First-principles data

W4Rh5Cu in Pmmm by r2SCAN → CIE 1976 lightness 83, redness (a*) 1, CIE b* 1, chroma (C*_ab) 1
CaRu2Sn2B in P4/mmm, No. 123 by r2SCAN → CIE 1976 lightness 70, redness (a*) 4, CIE b* -2, chroma (C*_ab) 4
Mo3Sb7 in Im-3m, No. 229 by r2SCAN → CIE 1976 lightness 78, redness (a*) 1, CIE b* -2, chroma (C*_ab) 2
Sc2ZrB6 in P6/mmm, No. 191 by r2SCAN → CIE 1976 lightness 70, redness (a*) -5, CIE b* -5, chroma (C*_ab) 7
Tm3Ni6Si2 in Im-3m by r2SCAN → CIE 1976 lightness 85, redness (a*) -4, CIE b* 12, chroma (C*_ab) 13
Ba3Bi2ScO9 in P-3m1 by r2SCAN → CIE 1976 lightness 48, redness (a*) -8, CIE b* 2, chroma (C*_ab) 8
Y6IrZn5 in Cmmm by r2SCAN → CIE 1976 lightness 74, redness (a*) 0.00, CIE b* 1, chroma (C*_ab) 1
TbPdAs in Pnma, No. 62 by r2SCAN → CIE 1976 lightness 74, redness (a*) 0.00, CIE b* 2, chroma (C*_ab) 2
ScRu2Sn in Fm-3m, No. 225 by r2SCAN → CIE 1976 lightness 75, redness (a*) -1, CIE b* 12, chroma (C*_ab) 12
YPt2Si2 in I4/mmm, No. 139 by r2SCAN → CIE 1976 lightness 76, redness (a*) -2, CIE b* 7, chroma (C*_ab) 7
NiCu4Zn in C2/m, No. 12 by r2SCAN → CIE 1976 lightness 85, redness (a*) -1, CIE b* 3, chroma (C*_ab) 3
La4AsP2Te in P2/m, No. 10 by r2SCAN+rVV10 → CIE 1976 lightness 62, redness (a*) 1, CIE b* -2, chroma (C*_ab) 2